bare (11-20) face of 4H-SiC, Si atom (in C2H6ClSi; bonded to 2 C and Cl, and to C of the surface) of reacted SiMe3Cl (split into C2H6ClSi (on C and Si) and CH3 (on Si)), θ = 0.93 nm⁻²; r2SCAN ΔSCF on r2SCAN+rVV10 geometries (remark: not checked against measurements; other products may be lower); ΔBE(Si 2p3/2) vs. Si bonded to 3 C and 1 Cl in Me3SiCl(g): 0.15 eV; Si 2p3/2 ΔEi, initial-state part, relative to Si bonded to 3 C and Cl in gaseous TMCS: 1.91 eV; core-hole screening contribution to the silicon 2p3/2 shift relative to Si bonded to 3 C and Cl in gaseous Me3SiCl: -1.76 eV
bare Pt(111), Si atom (in C6H14NSi; bonded to N, and to 3 Pt of the surface) of reacted SiH3(NiPr2) (split into C6H14NSi (on Pt) and 3 × H (on Pt)), coverage 0.94 per nm²; RPBE ΔSCF on r2SCAN+rVV10 geometries (remark: not checked against measurements; other products may be lower); Si 2p3/2 CLS (reference: Si bonded to 3 H and N in SiH3(NiPr2) gas, WF of the adsorbate-free surface added): -1.05 eV
AlN(10-10) slab with each top Al terminated by a single OH and each top N by a single H, Si atom (bonded to 2 H and 2 Cl, and to O of the surface) of intact adsorbed SiH2Cl2, θ = 1.08 nm⁻²; r2SCAN ΔSCF on r2SCAN+rVV10 geometries (remark: not checked against measurements; the surface is metastable, as it has a lower form); Si 2p3/2 binding energy shift with respect to Si bound to 2 H and 2 Cl atoms in gaseous SiH2Cl2: -1.96 eV; ΔE_initial(Si 2p3/2) relative to Si bonded to 2 H and 2 Cl in SiH2Cl2(g): -0.80 eV; Si 2p3/2 final-state shift with respect to Si bonded to 2 H and 2 Cl in the free SiH2Cl2 molecule: -1.16 eV
hydroxylated wz-ZnO(0001) (5.6 μ-OH nm⁻²), Si atom (bonded to N and 3 C) of intact adsorbed SiMe3(NMe2), θ = 0.92 nm⁻²; PBEsol ΔSCF on r2SCAN+rVV10 geometries (remark: not checked against measurements; the slab has an unscreened polarization field; a bond of the surface opens); Si 2p3/2 binding energy shift with respect to Si bound to one N and 3 C in gaseous (dimethylamino)trimethylsilane: -1.05 eV
clean, distorted cubic TaN(100) surface, Si atom (in SiH; bonded to H, and to N and 2 Ta of the surface) of reacted SiH3 (split into SiH (on N and Ta) and 2 × H (on Ta)), θ = 0.65 nm⁻²; r2SCAN ΔSCF on r2SCAN+rVV10 geometries (remark: not checked against measurements; the thin slab distorts; the surface is metastable, as it has a lower form; the slab is probably too thin, so it may be 0.4 eV off; other products may be lower); work-function-corrected Si 2p3/2 binding energy shift vs. Si with 4 bonded H neighbours in SiH4 vapour (Φ of the adsorbate-free surface added): -4.17 eV; silicon 2p3/2 chemical shift (initial-state part, relative to silicon bonded to 4 H in SiH4 vapour, after adding the work function of the surface without adsorbates): -0.60 eV; final-state (FS) term of the Si 2p3/2 CLS (ref. Si bound to 4 H in SiH4 gas, adsorbate-free surface WF added): -3.57 eV
clean (-111) face of HfO2 in the monoclinic phase, Si atom (bonded to 2 H and 2 N, and to O of the surface) of intact adsorbed SiH2(NHtBu)2, θ = 0.76 nm⁻²; PBEsol ΔSCF on r2SCAN+rVV10 geometries (remark: not checked against measurements; at best metastable, as a reacted form is lower); core-level Si 2p3/2 binding-energy shift (relative to Si bonded to 2 H and 2 N in gaseous SiH2(NHtBu)2): 0.47 eV
Ti(0001) (clean surface), Si atom (in C5H14NSi; bonded to N and 3 C) of reacted SiMe3(NMe2) (split into C5H14NSi (on Ti) and H (on Ti)), θ = 0.84 nm⁻²; PBEsol ΔSCF on r2SCAN+rVV10 geometries (remark: not checked against measurements; other products may be lower); core-level Si 2p3/2 binding-energy shift (relative to Si bonded to N and 3 C in gaseous SiMe3(NMe2), after adding the adsorbate-free surface's work function): -0.06 eV
α-cristobalite SiO2(101) with 4.9 Q³ silanols/nm², Si atom (in C6H18Cl2GeSbSi2; bonded to 3 C and Sb; one of 2 alike) of the adsorbed product of the step O-GeCl3* + Sb(SiMe3)3 → O-GeCl2(Sb(SiMe3)2)* + SiMe3Cl (earlier: GeCl4 binds at O-H and loses Cl as HCl), θ = 0.61 nm⁻²; HSE06 ΔSCF on r2SCAN+rVV10 geometries (remark: not checked against measurements; the product may have lower forms; less sure, as electrons probably drifted into a level that the hole pulls down); core-level Si 2p3/2 binding-energy shift (relative to Si bonded to 3 C and Sb in gaseous Sb(SiMe3)3): 0.32 eV
SH/H-terminated Ge(100)-(2×1) (one of each per dimer, all SH on the same side of the dimer row), Si atom (in SiH3; bonded to 3 H, and to S of the surface) of the adsorbed product of the step S-H* + SiH3(NiPr2) → S-SiH3* + HNiPr2, θ = 0.78 nm⁻²; r2SCAN ΔSCF on r2SCAN+rVV10 geometries (remark: not checked against measurements; the product may have lower forms); Si 2p3/2 CLS (reference: Si bonded to 3 H and N in SiH3(NiPr2) gas): -0.69 eV; initial-state contribution to the Si 2p3/2 core-level shift relative to Si bonded to 3 H and N in gaseous SiH3(NiPr2): 1.26 eV; ΔEFS for Si 2p3/2 relative to Si bonded to 3 H and N in gaseous SiH3(NiPr2): -1.95 eV
hydroxylated α-Al2O3(1-102), with 4.1 terminal OH and 4.1 bridging OH per nm², Si atom (in Cl3Si; bonded to 3 Cl, and to O of the surface) of reacted SiCl4 (split into Cl3Si (on O) and Cl (on Al)), coverage 0.82 per nm²; PBEsol ΔSCF on r2SCAN+rVV10 geometries (remark: not checked against measurements; other products may be lower); Si 2p3/2 CLS relative to Si coordinated to 4 Cl in an isolated SiCl4 molecule: -0.86 eV
hydroxylated (-111) surface of monoclinic ZrO2 with 4.5 bridging OH groups per nm², Si atom (bonded to 3 H and N, and to 2 O of the surface) of intact adsorbed trisilylamine, θ = 0.75 nm⁻²; HSE06 ΔSCF on r2SCAN+rVV10 geometries (remark: not checked against measurements); Si 2p3/2 CLS (reference: Si bonded to 3 H and N in SiH3(NSi2H6) gas): -1.53 eV
hydroxylated (010) face of beta-Ga2O3 bearing 5.8 terminal and 5.8 bridging OH groups per square nanometer, Si atom (in Cl5Si2; bonded to 3 Cl and Si) of the adsorbed product of the step O-H* + Si2Cl6 → O-Si(SiCl3)Cl2* + HCl (SiCl3 = trichlorosilyl), θ = 0.73 nm⁻²; PBEsol ΔSCF on r2SCAN+rVV10 geometries (remark: not checked against measurements; the product may have lower forms); BE(Si 2p3/2) − BE(Si 2p3/2, Si bonded to 3 Cl and Si in Si2Cl6 gas): -1.58 eV
Cl-terminated Si(100)-(2×1) (one Cl per dimer atom), Si atom (in SiH2; bonded to 2 H, and to Cl and Si of the surface) of reacted SiH2 (turned into ClH2Si (with Cl from the slab, on Si)), θ = 0.85 nm⁻²; HSE06 ΔSCF on r2SCAN+rVV10 geometries (remark: not checked against measurements; other products may be lower); Si 2p3/2 CLS relative to Si coordinated to 2 H in an isolated SiH2 molecule: -2.06 eV
Ru(0001)-(2×2) with 0.25 ML of O in hcp sites, Si atom (bonded to H and 2 N, and to O and Ru of the surface) of intact adsorbed SiH2(NMe2)2, θ = 0.99 nm⁻²; PBEsol ΔSCF on r2SCAN+rVV10 geometries (remark: not checked against measurements; at best metastable, as a reacted form is lower; a bond of the surface opens); core-level Si 2p3/2 binding-energy shift (relative to Si bonded to 2 H and 2 N in gaseous SiH2(NMe2)2, after adding the adsorbate-free surface's work function): -0.57 eV
bare Pd(111), Si atom (in H6NSi3; bonded to 2 H and N, and to 3 Pd of the surface; one of 3 alike) of reacted trisilylamine (split into H6NSi3 (on Pd) and 3 × H (on Pd)), coverage 0.95 per nm²; r2SCAN ΔSCF on r2SCAN+rVV10 geometries (remark: not checked against measurements; other products may be lower); Si 2p3/2 CLS (reference: Si bonded to 3 H and N in SiH3(NSi2H6) gas, WF of the adsorbate-free surface added): -1.72 eV; initial-state part of the Si 2p3/2 shift (relative to Si bonded to 3 H and N in gaseous SiH3(NSi2H6), after adding the adsorbate-free surface's work function): 1.52 eV; final-state (screening) part of the Si 2p3/2 shift (relative to Si bonded to 3 H and N in gaseous SiH3(NSi2H6), after adding the adsorbate-free surface's work function): -3.24 eV
OH/H2O-terminated GaN(0001) (3:1, one adsorbate on each top Ga atom), Si atom (in C5H16NSi, which has no bond to the surface; bonded to 3 C and N) of reacted SiMe3(NMe2) (turned into C5H16NSi (with H from the slab, with no bond to the surface)), θ = 0.95 nm⁻²; HSE06 ΔSCF on r2SCAN+rVV10 geometries (remark: not checked against measurements; the slab has an unscreened polarization field; the surface is metastable, as it has a lower form; other products may be lower); Si 2p3/2 binding energy shift with respect to Si bound to one N and 3 C in gaseous (dimethylamino)trimethylsilane: 1.20 eV
Ir(111) (clean surface), Si atom (bonded to 2 H and 2 N) of intact adsorbed SiH2(NEt2)2, θ = 0.63 nm⁻²; PBEsol ΔSCF on r2SCAN+rVV10 geometries (remark: not checked against measurements; at best metastable, as a reacted form is lower; a charge-transfer final state, so the main line may lie higher); core-level Si 2p3/2 binding-energy shift (relative to Si bonded to 2 H and 2 N in gaseous SiH2(NEt2)2, after adding the adsorbate-free surface's work function): 0.26 eV
adsorbate-free (100) surface of Si0.5Ge0.5 with p(2×2)-ordered tilted dimers, Si atom (in SiH3; bonded to 3 H, and to Ge of the surface) of reacted Si2H6 (split into SiH3 (on Si) and SiH3 (on Ge)), θ = 0.82 nm⁻²; r2SCAN ΔSCF on r2SCAN+rVV10 geometries (remark: not checked against measurements; one random arrangement of the alloy; other products may be lower); BE(Si 2p3/2) − BE(Si 2p3/2, Si bonded to 3 H and Si in Si2H6 gas): -1.47 eV; Si 2p3/2 chemical shift in the initial-state approximation, referenced to silicon bonded to 3 H and one Si in the free Si2H6 molecule: 0.58 eV; relaxation contribution to the Si 2p3/2 chemical shift, referenced to silicon bonded to 3 H and one Si in the free Si2H6 molecule: -2.05 eV
clean (110) surface of In0.5Ga0.5As, Si atom (in Cl5Si2; bonded to 2 Cl and Si, and to As of the surface) of reacted Si2Cl6 (split into Cl5Si2 (on As) and Cl (on Ga)), θ = 0.69 nm⁻²; HSE06 ΔSCF on r2SCAN+rVV10 geometries (remark: not checked against measurements; the alloy is an ordered stand-in; other products may be lower); BE(Si 2p3/2) − BE(Si 2p3/2, Si bonded to 3 Cl and Si in Si2Cl6 gas): -2.31 eV
clean (0001) surface of hexagonal La2O3, Si atom (in C3H9Si; bonded to 3 C, and to O of the surface) of reacted SiHMe3 (split into C3H9Si (on O) and H (on La)), θ = 0.83 nm⁻²; PBEsol ΔSCF on r2SCAN+rVV10 geometries (remark: not checked against measurements; other products may be lower; a little less sure, as it converged slowly); core-level Si 2p3/2 binding-energy shift (relative to Si bonded to H and 3 C in gaseous SiHMe3): -0.63 eV
bare TiN(100), Si atom (in SiH3; bonded to 3 H, and to N of the surface) of the adsorbed product of the step SiH3(NSi2H6) → SiH3* + NSi2H6*, coverage 0.86 per nm²; r2SCAN ΔSCF on r2SCAN+rVV10 geometries (remark: not checked against measurements; the program warned about the relaxation's electronic state; the product may have lower forms); Si 2p3/2 CLS (reference: Si bonded to 3 H and N in SiH3(NSi2H6) gas, WF of the adsorbate-free surface added): -2.66 eV; initial-state part of the Si 2p3/2 shift (relative to Si bonded to 3 H and N in gaseous SiH3(NSi2H6), after adding the adsorbate-free surface's work function): -0.05 eV; final-state (screening) part of the Si 2p3/2 shift (relative to Si bonded to 3 H and N in gaseous SiH3(NSi2H6), after adding the adsorbate-free surface's work function): -2.61 eV